DFT results

r²SCAN+rVV10 predicts that MoF6 adsorbed on chlorinated monoclinic HfO2(-111), with 2.3 terminal Cl and 6.9 bridging Cl per nm² (1.31 nm² cell) (remark: includes the strain of a crowded layer) has a minimum F(molecule)–Cl(surface) distance of 3.04 Å and a Bader charge of the adsorbate of -0.03 e.